DFT results

Task: estimate the r²SCAN result for Y6In2O (Fm-3m).
Answer: nearest-neighbour Y–O distance 2.42 angstrom and nearest-neighbour Y–In distance 3.43 angstrom